Calculated properties

Ga2Al2N3P (P3m1), S substituting for P, 1 in 4 by DFT-PBEsol => a-axis length 3.282 Å, unit-cell edge length c 11.01 Å, average distance from the dopant site to its 4 nearest neighbors 2.304 Å, change in cell volume per atom 0.082 %
orthorhombic ordered In0.5Ga0.5P (Pmn2_1), lead substitutional on gallium, -2.25% biaxial strain in the (001) plane, 1/8 doping by SevenNet-l3i5 (machine-learned potential) => energy of substitution 1.63 eV
rhombohedral MgSc4CdAl2 (R-3m) by DFT-PBE => DOS within ~0.4 eV of EF 0.679 states/eV per atom
tetragonal Ru2IrNi2Al5 (P4mm), (110) slab, 6.3 Å thin film by DFT-PBE => DOS within ~0.2 eV of EF 0.604 states/eV per atom
monoclinic BiInSe3 (P2_1/m), two-dimensional crystal, number of layers: 2 by PBE0@PBE => electron affinity χ 4.68 eV
tetragonal SrPbTi2O6 (I4mm), niobium substitutional on titanium, 1 of 6 replaced by PET-MAD-S 1.6 (machine-learned potential) => energy of substitution 1.54 eV
B1 strontium oxide, silver substitutional on strontium, 25% Ag-doped by TASK => computed width of the largest electronic gap close to EF 2.387 eV, computed energy of the lowest unoccupied state relative to the highest occupied state 0.000 eV; vs lab value: undoped SrO (Fm-3m): band gap = 5.77 eV
trigonal WMoSeTe3 (P3m1), arsenic substitutional on tellurium (site 2 of 3), 16.7% As-doped by rev-vdW-DF2 => average distance from the dopant site to its 3 nearest neighbors 2.530 Å, change in cell volume per atom -4.075 %
rhombohedral gallium oxide (Ga2O3) (R3m) by DFT-PBEsol => ε(0) 20.6; vs lab value: Ga2O3 (β, monoclinic, C2/m): static permittivity = 10
tetragonal BiOI (P4/nmm), sheet, 1 layer by LAK => electron affinity χ 4.46 eV
rhombohedral PbSnSeTe (R3m), (11-20) slab, 4.4 Å thin film by HSE06@PBE => valence band maximum below the vacuum level 4.91 eV
rhombohedral La4HfTi3O14 (R-3m) by PW91 => mean atomic volume 13.5 Å3/atom